Crystal & System & Method & Remark & log10 of the relative uptake rate on W(110) versus SiO$_2$ at 150 °C & log10 of the relative uptake rate on W(110) versus SiO$_2$ at 250 °C \\
\hline
W(110) (clean) vs. a-SiO$_2$ (4.1 OH nm⁻²) & initial uptake of HfCl4 after the inhibitor (dimethylamino)trimethylsilane (100 Pa; a layer with a one-molecule gap in each cell wherever it stays), at 10 Pa precursor & transition-state theory on rev-vdW-DF2//r²SCAN+rVV10 (no better than guessing on published processes) & this method missed its lab check on sticking probabilities; first steps on ideal surfaces, not a film's selectivity; one patch of a glass that a learned potential made; the slab has a lower form; this approach missed its lab check on selectivity; uptake on SiO2 may be too high; uptake on W(110) may be too high & 3.1 & 3.4 \\